Simulation summary

Calculations on LaScO3 (R-3, rhombohedral) with DFT-PBEsol yield a G_VRH of 46.73 GPa, an E_VRH of 125.8 GPa, a C11 of 230.2 GPa, a C12 of 127.8 GPa, a C13 of 92.26 GPa and a C33 of 168.3 GPa.
With PET-OMat-S (machine-learned potential), we obtain for ordered Mo0.5W2.5Nb (Cmcm, orthorhombic) a G_VRH of 101.5 GPa, an E_VRH of 269.2 GPa, a frequency of the highest optical mode at Γ in the computed cell of 269.0 cm-1, a ν_H of 0.326, a speed of sound (longitudinal, polycrystalline) of 5.114 km/s and a S-wave velocity of the polycrystalline material of 2.598 km/s.
With SevenNet-0 (machine-learned potential), we obtain for Ca2Co2BC (Imma, orthorhombic) a G_VRH of 23.27 GPa, an E_VRH of 60.04 GPa, a frequency of the highest optical mode at Γ in the computed cell of 582.2 cm-1, a mixing energy relative to CaCoC and CaCoB in the P4/nmm structure of -4.222 meV/atom, a ν_H of 0.290 and a speed of sound (longitudinal, polycrystalline) of 4.697 km/s.
With PET-OMat-S (machine-learned potential), we obtain for NiZn13 (C2/m, monoclinic) a G_VRH of 25.94 GPa, an E_VRH of 70.24 GPa, a ν_H of 0.354, a speed of sound (longitudinal, polycrystalline) of 3.942 km/s, a S-wave velocity of the polycrystalline material of 1.875 km/s and a Debye temperature from elastic wave velocities of 256.9 K.
Calculations on AgCuAu2Sn2 (Cmme, orthorhombic) with PET-OMat-S (machine-learned potential) yield a G_VRH of 20.58 GPa, an E_VRH of 57.11 GPa, a ν_H of 0.388, a speed of sound (longitudinal, polycrystalline) of 3.168 km/s, a S-wave velocity of the polycrystalline material of 1.358 km/s and a Debye temperature from elastic wave velocities of 168.6 K.
Calculations on SbAlO3 (R3m, rhombohedral) with SevenNet-l3i5+D3(BJ) (machine-learned potential) yield a G_VRH of 51.07 GPa, an E_VRH of 131.0 GPa, a C11 of 238.4 GPa, a C12 of 86.82 GPa, a C13 of 17.57 GPa and a C33 of 201.2 GPa.
With MACE-MPA-0 (machine-learned potential), we obtain for Ba2CuAuAs2 (C2/m, monoclinic) a G_VRH of 31.78 GPa, an E_VRH of 78.43 GPa, a frequency of the highest optical mode at Γ in the computed cell of 157.0 cm-1, a mixing energy relative to BaCuAs and BaAuAs in the P63/mmc structure of 3.093 meV/atom, a ν_H of 0.234 and a speed of sound (longitudinal, polycrystalline) of 3.609 km/s.
With DFT-PBEsol, we obtain for La3AlS6 (R3) a G_VRH of 20.17 GPa, an E_VRH of 54.40 GPa, a mixing energy relative to La2S3 and Al2S3 in the R-3c structure of 62.75 meV/atom, a ν_H of 0.349, a speed of sound (longitudinal, polycrystalline) of 4.504 km/s and a S-wave velocity of the polycrystalline material of 2.170 km/s.
With EAM (force field), we obtain for CoCu5Al (R3m, rhombohedral) a G_VRH of 31.14 GPa, an E_VRH of 84.47 GPa, a C11 of 154.6 GPa, a C12 of 75.07 GPa, a C13 of 57.69 GPa and a C33 of 194.1 GPa.
Calculations on Li2TlI3 (P-4m2) with DFT-r2SCAN yield a G_VRH of 6.00 GPa, an E_VRH of 16.12 GPa, a C11 of 30.65 GPa, a C12 of 7.89 GPa, a C13 of 12.49 GPa and a C33 of 28.11 GPa.
Calculations on Mg2GaBiN4 (Pmc2_1, orthorhombic) with DFT-PBEsol yield a G_VRH of 57.23 GPa, an E_VRH of 148.7 GPa, a frequency of the highest optical mode at Γ in the computed cell of 665.4 cm-1, a ν_H of 0.299, a speed of sound (longitudinal, polycrystalline) of 5.832 km/s and a S-wave velocity of the polycrystalline material of 3.120 km/s.
With MACE-MPA-0 (machine-learned potential), we obtain for ScPd4ZnInGa (Immm, orthorhombic) (remark: doubtful: it relaxed to a cell whose proportions differ from the given one's by over 8%) a G_VRH of 26.88 GPa, an E_VRH of 74.76 GPa, a frequency of the highest optical mode at Γ in the computed cell of 225.4 cm-1, a mixing energy relative to ScPd4ZnGa2 and ScPd4ZnIn2 in the Immm structure of 8.372 meV/atom, a ν_H of 0.390 and a speed of sound (longitudinal, polycrystalline) of 4.036 km/s.
Calculations on BaAu3Bi3 (P6_3/m, hexagonal) with PET-MAD-S 1.6 (machine-learned potential) yield a G_VRH of 13.55 GPa, an E_VRH of 36.77 GPa, a C11 of 53.28 GPa, a C12 of 29.93 GPa, a C13 of 38.66 GPa and a C33 of 74.54 GPa.
With PET-OMAD-S (machine-learned potential), we obtain for TaGa2Al (I4/mmm) a G_VRH of 65.63 GPa, an E_VRH of 168.9 GPa, a C11 of 194.8 GPa, a C12 of 139.2 GPa, a C13 of 62.36 GPa and a C33 of 268.9 GPa.
Calculations on ordered Cd0.6Hg0.4S0.2Te0.8 (P1, triclinic) with Stillinger-Weber (force field) yield a G_VRH of 19.38 GPa, an E_VRH of 50.90 GPa, a ν_H of 0.313, a speed of sound (longitudinal, polycrystalline) of 3.268 km/s, a S-wave velocity of the polycrystalline material of 1.704 km/s and a Debye temperature from elastic wave velocities of 179.0 K.
With PET-OMat-S (machine-learned potential), we obtain for CaPtZn2 (R3m, rhombohedral) a G_VRH of 20.77 GPa, an E_VRH of 55.75 GPa, a C11 of 120.0 GPa, a C12 of 79.31 GPa, a C13 of 26.98 GPa and a C33 of 69.11 GPa.
Calculations on Hf3Ir3GaGe2 (P-62m, hexagonal) with PET-OMAD-S (machine-learned potential) yield a G_VRH of 84.57 GPa, an E_VRH of 221.3 GPa, a C11 of 322.1 GPa, a C12 of 132.8 GPa, a C13 of 142.6 GPa and a C33 of 257.9 GPa.
With DFT-HSE06, we obtain for PbSbO2I (Cmcm, orthorhombic) a G_VRH of 23.44 GPa, an E_VRH of 59.80 GPa, a ν_H of 0.276, a speed of sound (longitudinal, polycrystalline) of 3.218 km/s, a S-wave velocity of the polycrystalline material of 1.791 km/s and a Debye temperature from elastic wave velocities of 211.4 K.
With PET-OMat-S (machine-learned potential), we obtain for Ir2PtCo3 (P4/mmm) a G_VRH of 129.6 GPa, an E_VRH of 298.5 GPa, a C11 of 355.1 GPa, a C12 of -8.59 GPa, a C13 of 83.03 GPa and a C33 of 258.9 GPa.
With SevenNet-l3i5 (machine-learned potential), we obtain for CoCuSn4 (R-3m, rhombohedral) a G_VRH of 16.94 GPa, an E_VRH of 47.02 GPa, a C11 of 90.55 GPa, a C12 of 56.18 GPa, a C13 of 60.96 GPa and a C33 of 89.33 GPa.
With DFT-PBEsol, we obtain for CsRb2LaF6 (C2/m, monoclinic) a G_VRH of 8.62 GPa, an E_VRH of 23.19 GPa, a ν_H of 0.345, a speed of sound (longitudinal, polycrystalline) of 3.065 km/s and a S-wave velocity of the polycrystalline material of 1.492 km/s.
With SevenNet-l3i5 (machine-learned potential), we obtain for Ru4Ir4Ni (I4/mmm, tetragonal) a G_VRH of 104.8 GPa, an E_VRH of 282.7 GPa, a C11 of 493.5 GPa, a C12 of 197.5 GPa, a C13 of 265.9 GPa and a C33 of 371.7 GPa.
With MACE-MPA-0 (machine-learned potential), we obtain for Ti4Zr2CoRh5 (I4/mmm, tetragonal) a G_VRH of 34.40 GPa, an E_VRH of 96.33 GPa, a frequency of the highest optical mode at Γ in the computed cell of 267.8 cm-1, a mixing energy relative to Ti2ZrCo3 and Ti2ZrRh3 in the P4/mmm structure of -9.011 meV/atom, a ν_H of 0.400 and a speed of sound (longitudinal, polycrystalline) of 4.975 km/s.
Calculations on CuAg3Al3 (R3, rhombohedral) with EAM (force field) yield a G_VRH of 36.16 GPa, an E_VRH of 98.55 GPa, a C11 of 176.6 GPa, a C12 of 96.84 GPa, a C13 of 87.20 GPa and a C33 of 182.4 GPa.
Calculations on Sr2AsAt (R-3m) with DFT-r2SCAN yield a G_VRH of 17.81 GPa, an E_VRH of 44.19 GPa, a C11 of 58.30 GPa, a C12 of 15.97 GPa, a C13 of 16.39 GPa and a C33 of 43.45 GPa.
Calculations on Co2PtPd (P4/mmm) with SevenNet-l3i5 (machine-learned potential) yield a G_VRH of 78.93 GPa, an E_VRH of 207.8 GPa, a C11 of 331.7 GPa, a C12 of 77.49 GPa, a C13 of 149.0 GPa and a C33 of 285.5 GPa.
With PET-OMat-S (machine-learned potential), we obtain for Ti2TaGe2 (P4/mbm, tetragonal) a G_VRH of 90.48 GPa, an E_VRH of 225.9 GPa, a C11 of 289.2 GPa, a C12 of 110.6 GPa, a C13 of 90.34 GPa and a C33 of 207.7 GPa.
With MACE-MPA-0 (machine-learned potential), we obtain for Ca3SnPb2Hg3O6Cl6 (Cm, monoclinic) a G_VRH of 15.08 GPa, an E_VRH of 40.07 GPa, a frequency of the highest optical mode at Γ in the computed cell of 555.9 cm-1, a mixing energy relative to CaPbHgO2Cl2 and CaSnHgO2Cl2 in the Cm structure of -3.580 meV/atom, a ν_H of 0.329 and a speed of sound (longitudinal, polycrystalline) of 3.206 km/s.
Calculations on Ti5Pd2NiSi8 (Pm, monoclinic) with PET-OMat-S (machine-learned potential) yield a G_VRH of 60.53 GPa, an E_VRH of 159.2 GPa and a ν_H of 0.315.
With GFN1-xTB (tight binding), we obtain for In6AsP5 (P31m, trigonal) a G_VRH of 22.96 GPa, an E_VRH of 61.63 GPa, a frequency of the highest optical mode at Γ in the computed cell of 342.0 cm-1, a mixing energy relative to InP and InAs in the P63mc structure of -13.94 meV/atom, a ν_H of 0.342 and a Vickers hardness H_V from an empirical formula of 3.467 GPa.
With MACE-MPA-0 (machine-learned potential), we obtain for ordered Zn0.75Cd0.25S0.25Se0.5Te0.25 (Ima2, orthorhombic) a G_VRH of 19.92 GPa, an E_VRH of 52.47 GPa, a frequency of the highest optical mode at Γ in the computed cell of 242.9 cm-1, a mixing energy relative to Cd4SSe2Te and Zn4SSe2Te in the Amm2 structure of 13.35 meV/atom, a ν_H of 0.317 and a speed of sound (longitudinal, polycrystalline) of 3.846 km/s.
Calculations on Zr2WMo3 (R-3m) with PET-OMat-S (machine-learned potential) yield a G_VRH of 61.23 GPa, an E_VRH of 165.6 GPa, a C11 of 269.5 GPa, a C12 of 145.3 GPa, a C13 of 140.8 GPa and a C33 of 287.7 GPa.